Simulation summary

rev-vdW-DF2 predicts that solid Ti(C13H21)(Me)3 (C13H21 has SMILES CC(C)(C)c1cc[c-](C(C)(C)C)c1) (molecular crystal, space group P21/c, 4 formula units per primitive cell, hypothetical packing copied from the Hf analogue) has an average length of the Ti–C bonds of 2.287 angstrom, a smallest intermolecular C–H separation of 2.66 angstrom, a shortest intermolecular hydrogen–hydrogen contact distance of 2.16 angstrom and a shortest intermolecular carbon–carbon contact distance of 3.61 angstrom.